DFT results

Rb3GeSe3 (C2/c) was studied in r2SCAN+rVV10, where its ΔE_f equals -1.2 eV atom⁻¹.
Within r2SCAN, Ca2Pt7InAs3 (116) (No. 119) is found to have a surface energy per unit area of 0.9 J m-2.
Within an estimate of Ce³⁺'s light (r2SCAN+U ΔSCF and a learned potential's force constants), BaGa2I6 (No. 84) is found to have an estimated Ce³⁺ Stokes shift of 0.07 eV and a predicted full width at half maximum of each of the two Ce³⁺ emission sub-bands at 300 K of 99 meV.
Within r2SCAN, Ta2Cu (101) (No. 140) is found to have a work function of 4.3 eV.
The (11-22) surface of SrGa2 (P6/mmm) was studied in r2SCAN, where its work function equals 3.4 eV.
K3O(NO2) (No. 108) was studied in an optimally tuned hybrid (PBE-based), where its theoretical difference between the minimum direct gap and the fundamental gap with the optimally tuned hybrid functional equals 0.08 eV, its tuned short-range Fock exchange fraction α equals 29.6 % and its spatial spread of the Wannier orbital on which the hybrid functional is tuned equals 1.40 Å².
Within r2SCAN+rVV10, a neutral vacancy on the Au sublattice in Na2AuSb (No. 63) is found to have a net magnetic moment of the vacancy supercell relative to the pristine supercell of 0.98 μ_B.
Within r2SCAN+rVV10, Ag3TeS (No. 14) is found to have a ΔE_f of 0.0 eV atom⁻¹.
Na2HgSiTe4 (No. 5) (NM calculation) was studied in r2SCAN+rVV10, where its atomic volume equals 32 Å³ per atom.
manganese(III) oxychloride (MnOCl) (No. 11) was studied in r2SCAN+rVV10, where its bulk modulus K equals 40 GPa.
Within r2SCAN, Li4Pd3Ga (10-10) (No. 166) is found to have a surface energy per unit area of 1.1 J m-2.
Within the study of doping limits (r2SCAN, against HSE06's band edges), magnesium selenite (MgSeO3) (No. 15) is found to have an E_C − E_F at the n-type doping limit of 1.87 eV and a p-type pinning energy relative to the VBM of 0.94 eV.
ScMnRh2 (P4/mmm) was studied in r2SCAN, where its total magnetic moment per atom equals 1.1 Bohr magnetons per atom.
Within r2SCAN, the (111) surface of Mo2Pd3 (C2/m) is found to have a surface energy per unit area of 1.8 J m-2.
The H interstitial in YCu9Ga2 (No. 141) was studied in r2SCAN, where its single-atom hydrogen binding energy in the host equals 0.03 eV, its ΔV on adding one H atom equals 2.0 Å3 and its change in the cell's net magnetic moment due to a single hydrogen interstitial equals 0.00 μ_B.
Within r2SCAN+rVV10, ScPd8 (No. 139) is found to have a total magnetic moment per atom of 0.0 Bohr magnetons per atom.
ordered Cd0.2Zn0.8Te0.8S0.2 (No. 44) was studied in HSE06, where its theoretical E_g^dir equals 2.02 eV.
The (010) surface of MoAlB MAB phase (Cmcm) was studied in r2SCAN, where its work function equals 3.2 eV.
Within an optimally tuned hybrid (PBE-based), LN-type zinc metastannate is found to have a tuned short-range Fock exchange fraction α of 24.5 % and a spatial spread of the Wannier orbital on which the hybrid functional is tuned of 0.96 Å².
TiIrGe (Pnma) was studied in r2SCAN, where its ΔE_f equals -0.8 eV atom⁻¹.
A neutral Ni vacancy in Ni2SiO4 (Pnma) was studied in r2SCAN+U, where its net magnetic moment of the vacancy supercell relative to the pristine supercell equals 3.98 μ_B.
Within r2SCAN, Ba2DySbO6 (Fm-3m) is found to have a shear modulus of elasticity of 88 GPa and an elastic modulus of 220 GPa.
Lu6In5TiO18 (No. 8) was studied in r2SCANh, where its ΔE_f equals -2.9 eV atom⁻¹.
Within r2SCAN, the (201) surface of Th2FeB10 (Pbam) (no spin) is found to have a work function of 3.8 eV.